First-principles data

| crystal | space group | system | functional | remark | result |
|---|---|---|---|---|---|
| sinoite (disilicon dinitride oxide) | - | Ni dopant on a Si site (Ni_Si), charge 0, spin 2, about C1 symmetry, nucleus: O with 1 Si at 1.60 Å and 1 Ni at 1.77 Å, 1.77 Å from the atom with the most spin | r²SCAN on HSE06 geometries | - | eQV_zz/h at the ¹⁷O nucleus -3.61 MHz; Voronoi spin population of the atom 0.253 electrons |
| gaseous SiOBr | - | name: bromooxosilicon | binary-encounter-Bethe (BEB) theory on Hartree-Fock orbitals with an ωB97M-V threshold | this method missed its lab check | maximum total electron-impact ionization cross section 7.73 Å² |
| gas-phase silylation MoH2(EtCp)2 + SiH4 → MoH(EtCp)2(SiH3) + H2 | - | - | ωB97X-D3(BJ) | - | newly formed Mo–Si bond distance in product 1 2.48 angstrom; BO_Mayer(Mo–Si) of the new bond in product 1 0.90; q_Hirshfeld(Mo) in product 1 0.32 e; length of the new H-H bond in the second product 0.76 angstrom; bond order (Mayer) of the H-H bond created in the second product 1.00 |
| CF4 on GaN(0001) with 75% of top Ga sites capped by NH2 and 25% by NH3 | - | coverage 0.95 per nm², intact | r²SCAN+rVV10 | the slab has an unscreened polarization field | shortest nonbonded F···H distance between adsorbate F and surface H 2.65 angstrom; largest change in d(C–F) from the free to the adsorbed molecule 0.001 angstrom |
| tantalum substituted for aluminum at the (112)[1-10] symmetrical tilt grain boundary in theta-CuAl2 | - | one solute atom per 0.83 nm² | r2SCAN | not checked against measurements; the fracture surfaces are metastable | Rice-Wang change in work of separation per solute atom, solute left in its as-cleaved position (negative if embrittling) 2.07 eV; solute-induced change in work of separation, without solute migration to a more stable surface site 0.40 J/m^2; free surface segregation energy E_seg (bulk CuAl2 substitutional reference, solute not moved from its as-cleaved site, exothermic negative) 1.57 eV |
| polar orthorhombic (Pca21) ZrO2 with Ca on 3.12% of the cation sites, compensating vacancies on 1.56% of the O sites and uncompensated vacancies on 3.12% of the O sites | - | stress-free, one quasi-random Zr31CaO61 cell, lowest unconstrained path found for polarization reversal in 32 formula units | r²SCAN+rVV10 | not checked against measurements; may be too high; a path that begins at a vacancy wasn't tried | ΔEsw (switching barrier) 28.0 meV per formula unit |
| SiO2 on Si0.75Ge0.25(110) strained to the silicon lattice | - | Si dangling bond (backed by three Si, a centre of the Pb family) with added Cl near the interface, 1.0 Å into the Si0.75Ge0.25 from interface 1 | HISS | one site in one model; shallow levels aren't counted; a lower structure may be missing | equilibrium defect charge state across the full band gap of Si0.75Ge0.25 0.00 e |
| aqueous cleavage of the Ge-Si bond of Ge(OH)2-Si on an edge of a ten-atom cage cut from silicon and capped with H, as on a (100) face, with Si elsewhere (a cluster model of SiGe) by HF2⁻ | - | 3 further explicit waters, etchant at 1 mol/L, associative path | B3LYP-D4/C-PCM | this method missed its lab check; ωB97M-V's barriers for Ge and SiGe are far above those from measured etch rates | ΔG(lower → upper point) at T = 25 °C using the barrier-determining pair from ωB97M-V 125.0 kJ mol⁻¹ |
| grain-boundary Cl in fcc Ag, S11 (113)[1-10] symmetric tilt boundary | - | substituting on the most compressed Ag site, one solute atom per 0.70 nm² | r2SCAN | this method missed its lab check | E_seg vs. substitutional solute in bulk Ag (E_seg < 0: segregation favored) 0.06 eV |
| zinc blende AlN with Zn on 12.5% of the cation sites and Sn on 12.5% of the cation sites | - | stress-free, one quasi-random Al36Zn6Sn6N48 cell | r²SCAN+rVV10 | - | effective CN of N 3.9; average bond length lav of N 1.922 angstrom |
| a shorted capacitor of tetragonal (P4mm) PbZr0.5Ti0.5O3 (001) between O-ended IrO2(101) electrodes | - | 11 cation planes thick, ending in PbO, ordered alloy, rutile IrO2 strained to fit the film, single domain | HSE06 band edges on the r²SCAN+rVV10 line-up | this method missed its lab check; the electrode is strained by up to 5.9%; an interface reacted | electron barrier height for polarization directed away from the interface 2.02 eV; Φn (P pointing toward the interface) 1.55 eV; hole barrier height for polarization directed away from the interface 1.52 eV; hole Schottky barrier height with polarization pointing toward the interface 1.98 eV |
| zinc blende indium(III) phosphide | F-43m, cubic | antisite In on the P sublattice (In_P), charge +1, spin 3/2, about Td symmetry, nucleus: P with 4 In at 2.54 to 2.56 Å, 4.24 Å from the atom with the most spin, mean of 12 alike | HSE06 | the isotropic part lacks core polarization | A_iso(³¹P) 20.3 MHz; b(³¹P) (A∥ = a + 2b) 7.36 MHz |
| hafnium mononitride | Fm-3m, cubic | vacancy-mediated Ir diffusion, on Hf's site, paired with a vacancy of Hf | optB86b-vdW on r²SCAN geometries | the same calculation in r2SCAN missed its lab check | activation energy of diffusion at a fixed vacancy concentration 2.73 eV |
| Zn-doped rutile TiO2 with 1 Zn replacing Ti and 2 interstitial H per 16 formula units | - | lowest arrangement found, stress-free, space group P-1, the ideal rutile cell's axes a ≤ b | LDA | not checked against measurements; the rutile cell can't hold a distortion that may lower it | lattice constant a 4.491 angstrom; b 4.651 angstrom; lattice parameter c 2.924 angstrom; cell volume divided by the number of formula units 30.54 Å³; max(abs(α − 90°), abs(β − 90°), abs(γ − 90°)) 0.6 deg |
| Hf(NMe2)4 adsorbed on amorphous Ta2O5 with 4.7 OH per nm² | - | coverage 0.79 per nm², intact | HSE06-D3//r²SCAN+rVV10 | not checked against measurements; one small patch, and a learned potential made the glass; the surface is metastable, as it has a lower form; at best metastable, as a reacted form is lower in r2SCAN+rVV10 | adsorption energy, defined as E(adsorbate/surface) − E(surface) − E(free adsorbate) -2.16 eV |
| the reaction MoH2Cp2* → MoHCp2* + H* on Si-terminated tetragonal MoSi2(112) precovered with 3.0 (Cp) per nm² | - | 1.65 nm² cell | harmonic transition-state theory on RPBE//rev-vdW-DF2 | the search may have missed a lower arrangement of the layer; may be too fast, as any rise to the separated fragments isn't counted; the reactant is unbound in this method, so this means little | decadic logarithm of the forward rate coefficient in s⁻¹ at 200 °C 3.4; decadic logarithm of the forward rate coefficient in s⁻¹ at 300 °C 5.1; decadic logarithm of the forward rate coefficient in s⁻¹ at 400 °C 6.3 |